[PBEsol] KLaS2 (R-3m, rhombohedral), uniaxial ε_[1-100] = +3%, ε⊥ = 0: energy relative to the unstrained cell = 6.433 meV/atom, uniaxial stress, positive in tension = 2.392 GPa
[SevenNet-0 (machine-learned potential)] SrPbSn2O6 (R3, rhombohedral), +1.6% uniaxial deformation along [0001]: energy relative to the unstrained cell = 0.763 meV/atom, uniaxial stress, positive in tension = 0.954 GPa
[Buckingham (force field)] TiO2(B) (C2/m), +1% uniaxial strain along [010], other dimensions held: energy relative to the unstrained cell = 1.286 meV/atom, uniaxial stress, positive in tension = 3.385 GPa
[WC] Ca3PBr3 (Pm-3m), -0.5% uniaxial strain along [001]: energy relative to the unstrained cell = 0.203 meV/atom, uniaxial stress, positive in tension = -0.472 GPa
[r2SCAN] Mg3ZnO4 (P-6m2, hexagonal), uniaxial ε_[11-20] = +3%, ε⊥ = 0: energy relative to the unstrained cell = 5.670 meV/atom, uniaxial stress, positive in tension = 5.601 GPa
[PBEsol] Be2SnGeAs4 (I-4, tetragonal), ε_biax = -1% in the (001) plane: energy relative to the unstrained cell = 1.697 meV/atom, mean in-plane stress, positive in tension = -1.330 GPa
[PET-MAD-S 1.6+D3(BJ) (machine-learned potential)] Cu2ZnHfS4 (I-42m, tetragonal), ε_biax = -0.8% in the (001) plane: energy relative to the unstrained cell = 0.558 meV/atom, mean in-plane stress, positive in tension = -0.581 GPa
[r2SCAN] BaScSiF (P4/nmm), -1.5% biaxial strain in the (100) plane: energy relative to the unstrained cell = 3.217 meV/atom, mean in-plane stress, positive in tension = -1.390 GPa
[SevenNet-0 (machine-learned potential)] MnNi3Ga2 (P-3m1, trigonal), +1.5% (0001) biaxial strain, out-of-plane dimension fixed: energy relative to the unstrained cell = 5.726 meV/atom, mean in-plane stress, positive in tension = 4.781 GPa
[OFR2] ThTeF2 (Pmmn, orthorhombic), -2.4% uniaxial deformation along [001]: energy relative to the unstrained cell = 2.913 meV/atom, uniaxial stress, positive in tension = -1.968 GPa
[PBEsol] Cd2HgZnSe3S (Pmm2), -2.4% biaxial strain in the (001) plane: energy relative to the unstrained cell = 4.937 meV/atom, mean in-plane stress, positive in tension = -1.304 GPa
[PET-OMat-S (machine-learned potential)] Co2ZrGe2 (I4/mmm, tetragonal), ε_biax = -0.8% in the (110) plane: energy relative to the unstrained cell = 1.852 meV/atom, mean in-plane stress, positive in tension = -2.509 GPa